HfNb₂Al (space group P4/mmm) was studied in HSE06, where its bulk modulus equals 136 GPa.

PdAuSn₄ (space group P4/mmm) was studied in PBEsol, where its resistivity at 300 K equals 15.6 μΩ cm.

NaTaN₂ (space group I4̄2d) was studied in HSE06, where its calculated smallest direct gap equals 3.858 eV.

Zn3CdO2S2 (space group C2) (+3% biaxial strain in the (001) plane, other dimensions held) was studied in vdW-DF-cx, where its calculated smallest direct gap equals 0.686 eV.

Within GW (G₀W₀@HSE06), TaMnCoAl (space group F4̄3m) (at 4.5 GPa) is found to have a calculated smallest direct gap of 0.887 eV.

BaRaCaSO₆ (space group F4̄3m) was studied in vdW-DF2 (remark: without LO-TO splitting), where its top optical phonon equals 595 cm⁻¹.

Mg2PbZnSe4 (space group I-42m) was studied in PET-MAD-S 1.6+D3(BJ) (machine-learned potential) (remark: without LO-TO splitting), where its top optical phonon equals 277 cm⁻¹.

SnSi₃CGe₃ (space group R3m) was studied in HSE12s+SOC, where its volume equals 19.8 Å³ per atom.

Ga₄N₃As (space group P3m1) (+3% uniaxial strain along [1-100]) was studied in PET-MAD-S 1.6 (machine-learned potential), where its volume equals 13.9 Å³ per atom.

Within HSE06, KLi₂AsS₄ (space group I4̄2m) is found to have a calculated band gap of 3.04 eV.

CaCdZn₅Se₇ (space group R3m) was studied in LDA, where its calculated band gap equals 0.88 eV.

Ca₂Mg₃CdSb₄ (space group Cm) was studied in PBEsol, where its bulk modulus equals 43 GPa.

Within vdW-DF3-opt2, PbHgSTe (space group Cm) is found to have a volume of 28.8 Å³ per atom.

Ba2BiNbO6 (space group C2/m) was studied in r2SCAN (remark: without LO-TO splitting), where its top optical phonon equals 751 cm⁻¹.

BaTiN₂ (space group I4̄2d) (at 20 GPa) was studied in r2SCAN, where its change in volume equals -14.38 %.

Within PBEsol, BAl₃P₃As (space group Pm) (remark: doubtful) is found to have a static permittivity of 11.5.